When K substituting for Ti (15-fold site) in Ti5Sn3 (space group No. 193) (1-in-20 replacement) is calculated with r2SCAN, the electronic DOS in a window of about ±0.4 eV centered on the Fermi energy is 0.830 states/eV per atom. We ran HSE06+D3(BJ) on Mo substituting for Pd in HfPd2Te6 (space group No. 164) (1-in-8 replacement) and found that its electronic DOS in a window of about ±0.4 eV centered on the Fermi energy is 0.332 states/eV per atom. When In substituting for Al in W3Al (space group No. 223) (1-in-8 replacement) is calculated with PBEsol, the electronic DOS in a window of about ±0.4 eV centered on the Fermi energy is 0.391 states/eV per atom. We ran r2SCAN on Sc4BiSb2 (space group I-42d) and found that its electronic DOS in a window of about ±0.4 eV centered on the Fermi energy is 0.961 states/eV per atom. When Si substituting for Al in CaScAu4Al2 (space group No. 166) (1-in-8 replacement) is calculated with r²SCAN+D3(BJ), the electronic DOS in a window of about ±0.4 eV centered on the Fermi energy is 0.371 states/eV per atom. We ran r²SCAN+rVV10 on Ga substituting for Pt in Fe4Pt (space group No. 87) (1-in-5 replacement) and found that its electronic DOS in a window of about ±0.4 eV centered on the Fermi energy is 0.522 states/eV per atom, its DOS spin polarization near EF is -44.08 %, its total magnetization of the cell is 58.14 μB and its maximum site-projected spin moment is 2.977 μB. We ran BEEF-vdW on Ti2Ir2SiGe (space group No. 31) and found that its electronic DOS in a window of about ±0.4 eV centered on the Fermi energy is 0.678 states/eV per atom. When V4ZnGeC2 (space group No. 187) is calculated with rVV10, the electronic DOS in a window of about ±0.4 eV centered on the Fermi energy is 0.666 states/eV per atom. We ran r²SCAN+SOC on a neutral Ba vacancy in BaCuSn (space group P63/mmc) (24-atom cell) and found that its electronic DOS in a window of about ±0.4 eV centered on the Fermi energy is 0.762 states/eV per atom. We ran LDA on Ti3NiGe2Si2 (space group No. 6) and found that its electronic DOS in a window of about ±0.4 eV centered on the Fermi energy is 0.606 states/eV per atom. We ran LDA on Zr substituting for Nb (8-fold site) in Nb3Ru4In (space group No. 166) (1-in-12 replacement) and found that its electronic DOS in a window of about ±0.4 eV centered on the Fermi energy is 0.976 states/eV per atom. We ran r2SCAN on P substituting for S (next to 1 Mo and 2 Re) in NbMo2ReS8 (space group No. 25) (1-in-16 replacement) and found that its electronic DOS in a window of about ±0.4 eV centered on the Fermi energy is 0.276 states/eV per atom. We ran HSE06 on Y2TeSe (space group No. 194) and found that its electronic DOS in a window of about ±0.4 eV centered on the Fermi energy is 0.300 states/eV per atom. When Zn substituting for Nb (site 1 of 3) in 4Ha-NbSe2 (25% Zn doping) is calculated with HISS, the electronic DOS in a window of about ±0.4 eV centered on the Fermi energy is 0.541 states/eV per atom. When La4GeP2Se (space group No. 10) is calculated with r2SCAN, the electronic DOS in a window of about ±0.4 eV centered on the Fermi energy is 0.272 states/eV per atom. We ran TASK on a neutral H interstitial in Pt7Ag (space group No. 225) (32-atom supercell) and found that its electronic DOS in a window of about ±0.4 eV centered on the Fermi energy is 1.032 states/eV per atom.